Crystal, Space group, Case, Theory, Result
Ag1 Ca2 Pd4 Sb3, P4̄m2, "neutral Ag-on-Pd antisite defect (AgPd) (site 3 of 3), periodic cell with 30 atoms", DFT-PBEsol, density of electronic states g(E) within roughly 0.4 eV on either side of the Fermi level 0.427 states/eV per atom
Ba4 Pd3, I4̄3d, "Ni substitutional on Pd (NiPd), 1/12 substitution", DFT-PBEsol, density of electronic states g(E) within roughly 0.4 eV on either side of the Fermi level 0.551 states/eV per atom
rock-salt zirconium nitride, -, "Ta substitutional on Zr (TaZr), 1/27 substitution", r2SCAN+SOC, density of electronic states g(E) within roughly 0.4 eV on either side of the Fermi level 0.318 states/eV per atom
Al1 Au5 Mn1, P4/mmm, -, DFT (r2SCAN), density of electronic states g(E) within roughly 0.4 eV on either side of the Fermi level 0.300 states/eV per atom; highest spin magnetic moment among all atomic sites 4.513 μB
Co2 Ga1 Zr5, I4/mcm, -, hybrid DFT (HSE06), density of electronic states g(E) within roughly 0.4 eV on either side of the Fermi level 0.701 states/eV per atom
Al3 Co1 Ru2, P4/mmm, -, rSCAN, density of electronic states g(E) within roughly 0.4 eV on either side of the Fermi level 0.631 states/eV per atom
Sr3Pd7Al2, C2/m, "neutral Sr vacancy (16-fold site), 36-atom cell", hybrid DFT (HSE06), density of electronic states g(E) within roughly 0.4 eV on either side of the Fermi level 0.288 states/eV per atom
Ge2 Hf2 Pt1, C2/m, "Fe substitutional on Pt (FePt), doped with 25% iron", MS-PBEl, density of electronic states g(E) within roughly 0.4 eV on either side of the Fermi level 0.447 states/eV per atom